| formula | system | theory | remark | result |
|---|---|---|---|---|
| gaseous Hf(NHMe)(NMe2)3⁻ | doublet, anion of: tris(dimethylamido)(methylamido)hafnium | ωB97X-D3(BJ) | the ion is at best metastable | Hirshfeld charge on the Hf atom 0.42 e; Hirshfeld charge on the methylamido ligand -0.35 e; least positive Hirshfeld charge on one dimethylamido ligand -0.42 e; most positive Hirshfeld charge on one dimethylamido ligand -0.33 e; Hirshfeld spin population on the Hf atom 0.72; Hirshfeld spin population on the methylamido ligand 0.10 |
| gaseous Hf(SiCl3)(NMe2)3 | name: tris(dimethylamido)(trichlorosilyl)hafnium | ωB97X-D3(BJ) | - | Hirshfeld charge on the Hf atom 0.59 e; Hirshfeld charge on the trichlorosilyl ligand -0.30 e; Hirshfeld charge on each dimethylamido ligand -0.10 e |